We ran r2SCAN ΔSCF on r2SCAN+rVV10 geometries on a Hf atom (in C6H17HfN2Se; bonded to 2 N and Se, and to 2 O of the surface) of the adsorbed product of the step O-Hf(NEtMe)3* + H2Se → O-Hf(NEtMe)2(SeH)* + HNEtMe (earlier: Hf(NEtMe)4 binds at O-H and loses NEtMe as HNEtMe) on silanol-terminated SiO2 (α-cristobalite, (101) face) with 4.9 single ≡Si–OH sites per nm² (adsorption density 0.61 nm⁻²) (remark: its lab check passed, but had no case like this; its calibration, in a metal, may not carry over; the product may have lower forms; less sure for a transition metal in a compound) and found that its Hf 4f7/2 binding energy (referenced to the vacuum level of the adsorbate-free surface, calibrated to one measured line) is 21.02 eV. We ran HSE06 ΔSCF on r2SCAN+rVV10 geometries on a surface Hf atom (bonded to 6 O, and to Br of the adsorbate; 2.0 Å below the adsorbate-free surface's top heavy atom) beside reacted HBr (split into Br (on Hf) and H (on O)) on hydroxylated (-111) surface of monoclinic HfO2 with 2.3 terminal and 2.3 bridging OH groups per nm² (adsorption density 0.76 nm⁻²) (remark: its lab check passed, but had no case like this; its calibration, in a metal, may not carry over; other products may be lower; less sure for a transition metal in a compound) and found that its Hf 4f7/2 binding energy (referenced to the vacuum level of the adsorbate-free surface, calibrated to one measured line) is 21.47 eV.